Calculated properties

PET-OMat-S (machine-learned potential) predicts that the ordered Ta$_{0.5}$Nb$_{0.5}$N (100) surface [Imm2, no. 44] (7.3 Å thick film) has a surface energy γ of 2.70 J/m^2. MACE-MPA-0 (machine-learned potential) predicts that the (001) surface plane of neighborite (sodium magnesium fluoride) (5.4 Å thick film) has a surface energy γ of 0.62 J/m^2. rev-vdW-DF2 gives a sheet of CoNiBr$_{4}$ [C2/m, no. 12] (number of layers: 2) a net magnetic moment μ of 0.81 μB per atom. DFT-PBEsol predicts that the (11-20) surface of Hf2CN [R-3m] (6.4 Å film) has a vacuum work function of 3.53 eV.